[DFT (PBE)] SiGe (P63/mmc): electronic density of states near the Fermi level (within about 0.2 eV) = 0.353 states/eV per atom, average band velocity magnitude at EF = 11.78 10⁵ m/s, E − EWZ = 298.8 meV/atom